Q: What does r2SCAN give for Mg4SnGe in R-3m?
A: The frequency of the highest polar LO mode is 253 1/cm.

Task: estimate the r2SCAN and HSE06 result for Ba2La4CuPtO10 in Cmmm, orthorhombic.
Answer: frequency of the highest polar LO mode 683 1/cm

Task: estimate the r2SCAN+U and HSE06 result for FeTaMoO6 in P42nm, tetragonal.
Answer: frequency of the highest polar LO mode 851 1/cm

Q: What does r2SCAN give for NaBrO3 in P213, cubic?
A: The frequency of the highest polar LO mode is 844 1/cm.

Q: What does r2SCAN give for IrSiTe in P21/c?
A: The frequency of the highest polar LO mode is 446 1/cm.

Task: estimate the r2SCAN result for Li6AsS5I in Cc, monoclinic.
Answer: frequency of the highest polar LO mode 490 1/cm

Q: What does r2SCAN give for K3Ta(O2)4 in I-42m, tetragonal?
A: The frequency of the highest polar LO mode is 887 1/cm.

Task: estimate the r2SCAN result for SrEr2S4 in Pnma.
Answer: frequency of the highest polar LO mode 354 1/cm

Task: estimate the r2SCAN+U and HSE06 result for CuMn2(PO4)2 in P-1.
Answer: frequency of the highest polar LO mode 1161 1/cm

Q: What does r2SCAN give for YZrO3 in C2?
A: The frequency of the highest polar LO mode is 631 1/cm.

Q: What does r2SCAN+U and HSE06 give for SrV(PO4)2 in C2/m?
A: The frequency of the highest polar LO mode is 1197 1/cm.

Q: What does r2SCAN and r2SCAN+rVV10 give for ordered ZnTe0.25Se0.75 in P-43m, cubic?
A: The frequency of the highest polar LO mode is 240 1/cm.

Q: What does r2SCAN give for SrZnTi2O6 in C2/c?
A: The frequency of the highest polar LO mode is 889 1/cm.

Q: What does r2SCAN and HSE06 give for Gd2NCl3 in Pbcn?
A: The frequency of the highest polar LO mode is 579 1/cm.

Task: estimate the r2SCAN and r2SCAN+rVV10 result for BS2 in P21/c, monoclinic.
Answer: frequency of the highest polar LO mode 1017 1/cm

Task: estimate the r2SCAN and HSE06 result for CdCr2S4 thiospinel.
Answer: frequency of the highest polar LO mode 384 1/cm

Task: estimate the r2SCAN result for PtSiS in Pca21.
Answer: frequency of the highest polar LO mode 485 1/cm

Q: What does r2SCAN give for LaPdSbO6 in P312, trigonal?
A: The frequency of the highest polar LO mode is 682 1/cm.

Q: What does r2SCAN give for brookite TiO2 in Pbca?
A: The frequency of the highest polar LO mode is 872 1/cm.

Task: estimate the r2SCAN result for K2NiP2 in Cmcm, orthorhombic.
Answer: frequency of the highest polar LO mode 485 1/cm

Task: estimate the r2SCAN+U and HSE06 result for LiLa4CoO8 in Cmmm, orthorhombic.
Answer: frequency of the highest polar LO mode 724 1/cm

Q: What does r2SCAN give for Cs2CdV2O6Cl2 in Cm?
A: The frequency of the highest polar LO mode is 1017 1/cm.

Q: What does r2SCAN give for Zn3WN4 in I-42m?
A: The frequency of the highest polar LO mode is 824 1/cm.

Task: estimate the r2SCAN and r2SCAN+rVV10 result for Sr2BiAlTe5 in Cmc21.
Answer: frequency of the highest polar LO mode 354 1/cm